Calculated properties

| formula | space group | theory | remark | result |
|---|---|---|---|---|
| Ca4ZrN4 | P-1 | DFT (r2SCAN) | - | clamped-ion permittivity ε∞ computed with the r2SCAN functional 5.53 |
| CuInF6 | R-3 | Boltzmann equation in the hybrid HSE06 | without scattering by spins | lattice thermal conductivity anisotropy ratio κ_max/κ_min at 300 K (BTE, HSE06) 1.45; smallest eigenvalue of κ_lat (HSE06, phonon BTE, T = 300 K) 4.98 W/(m K); average lattice thermal conductivity at 300 K (HSE06) 5.71 W/(m K) |